DFT results

Crystal  System  Method  Remark  Enthalpy at 298 K with respect to the infinitely separated reactants [kJ/mol]
reactant complex of the gas-phase silylation Cu(iPr-amd) + SiH4 → Cu(SiH3) + HiPr-amd  singlet; HiPr-amd: N,N'-diisopropylacetamidine, iPr-amd: N,N'-diisopropylacetamidinate  ωB97M-V//ωB97X-D3(BJ)  not checked against measurements  -88.4